DFT results

compound, space group, case, theory, ΔEf [eV atom⁻¹]
Ir₃Sn₁₂H, P1, non-spin-polarized, r2SCAN, -0.12
KSn₂Sb₂, R3̄m, -, r2SCAN, -0.26
TaW₂Si, P4/nmm, -, r2SCAN, -0.15
RbBiO₃, R3̄, -, HSE06, -1.07
Pb2SF2, I4/mmm, -, r2SCAN+rVV10, -1.74
Pb₃Y₈Bi₅Te₂₄, Cm, -, r2SCAN+rVV10, -0.93
Ag2MnTeO6, P6322, -, r2SCAN+U+rVV10, -1.12
MgHf₆N₃S₆, P3̄1m, -, OFR2, -1.71
pyrite-type MgSe2, Pa-3, -, r2SCAN, -0.99
Hf₂Ru₅Ga₂, P3m1, -, r2SCAN, -0.49
Nb₂O₂F₃, C2/c, -, r2SCAN+rVV10, -3.06
Ni11Fe2O14, P-1, -, r2SCAN+U, -1.29
Hf₆Ta₃Sn₄C₆, R3̄m, -, r2SCAN, -0.72
ScAl₃C₃, P6₃/mmc, -, r2SCAN, -0.49
Sr₂PdHO₂, Immm, -, r2SCAN+rVV10, -1.96
Pb₈Tc₂O₁₁, P4/nnc, -, r2SCAN, -1.13